{"formula": "Al2Te3", "sg": "Imm2", "xc": "HSE06", "calculated band gap [eV]": 1.78, "measured": "Al2Te3 (phase not stated): band gap = 2.4 eV"}
{"formula": "BiNa2RbHg3As", "sg": "P3m1", "xc": "r²SCAN", "calculated band gap [eV]": 0.00}
{"formula": "Cd5OTe4", "sg": "I-4m2", "xc": "evGW0@PBEsol", "calculated band gap [eV]": 1.06}
{"formula": "In7P4As3", "sg": "R3m", "case": "R3m ordering, 14% unlike pairs", "xc": "revPBE0", "calculated band gap [eV]": 1.48}
{"formula": "Bi2Ag2Sr2Se3S3", "sg": "Pm", "xc": "M05", "calculated band gap [eV]": 2.91}
{"formula": "CoIr6Si7", "sg": "P4/mmm", "xc": "r²SCAN", "calculated band gap [eV]": 0.00}
{"formula": "MgV2S4", "sg": "Pnnm", "case": "on the lattice of MgNb2S4", "xc": "HSE06", "calculated band gap [eV]": 0.53}
{"formula": "Al4Nb2Zr", "sg": "I4/mmm", "xc": "HSE06", "calculated band gap [eV]": 0.00}
{"formula": "AlGa5N2As4", "sg": "Cm", "case": "under uniaxial strain of +3% in the [001] direction, other dimensions fixed", "xc": "HSE06", "calculated band gap [eV]": 0.00}
{"formula": "WReS2Te2", "sg": "Cm", "xc": "rVV10", "calculated band gap [eV]": 0.00}
{"formula": "TiAs2O6F2", "sg": "P-3m1", "case": "constrained to the TiP2O6F2 lattice", "xc": "evGW0@r2SCAN", "calculated band gap [eV]": 5.75}
{"formula": "Be4NaAs3", "sg": "P4/mmm", "xc": "sX-LDA", "calculated band gap [eV]": 0.48}
{"formula": "SeO2", "sg": "P42/mbc", "xc": "optB88-vdW", "calculated band gap [eV]": 2.71}
{"formula": "C8H10N2", "sg": "P21/c", "xc": "r²SCAN", "calculated band gap [eV]": 6.51}
{"formula": "ZrLiCsF6", "sg": "P-31c", "xc": "HSE06", "calculated band gap [eV]": 9.19}
{"formula": "Sc3LaAs4Se4", "sg": "Pm", "xc": "GW (G₀W₀@r2SCAN)", "calculated band gap [eV]": 0.42}
{"formula": "CdTiMg2", "sg": "P4/mmm", "xc": "PBEsol+SOC", "calculated band gap [eV]": 0.00}
{"formula": "cubic Laves phase Ni2Sc", "xc": "optPBE-vdW", "calculated band gap [eV]": 0.00}
{"formula": "Ag2PdSe", "sg": "Cmcm", "case": "biaxial ε∥ = -2.25%, (001) plane", "xc": "MN15-L", "calculated band gap [eV]": 0.00}
{"formula": "RuNb3", "sg": "Pm-3n", "xc": "r2SCAN+rVV10", "calculated band gap [eV]": 0.00}
{"formula": "Bi2SnHg", "sg": "I-42d", "xc": "HSE06", "calculated band gap [eV]": 0.00}
{"formula": "C11b AlCr2", "case": "ε_[100] = +1%, uniaxial", "xc": "HSE06", "calculated band gap [eV]": 0.00}
{"formula": "SbSeI", "sg": "P63mc", "xc": "HSE06+D3", "calculated band gap [eV]": 1.69, "measured": "SbSeI (SbSI type, Pnma): band gap = 1.61 eV"}
{"formula": "MnBaS2O8", "sg": "R-3", "xc": "M06-SX", "calculated band gap [eV]": 6.96}